Calculated properties

formula; symmetry; theory; unscreened plasma frequency [eV]; r.m.s. Fermi speed [×10⁵ m/s]; λ × ρ_0 [×10⁻¹⁶ Ω m²]; minimum plasma frequency [eV]; largest principal plasma frequency [eV]; product of resistivity and electron mean free path along the most favourable axis [×10⁻¹⁶ Ω m²]
As3Ca2Rh7Sc; I-4m2; r2SCAN; 3.25; 3.02; 15.9; 2.56; 3.54; 13.7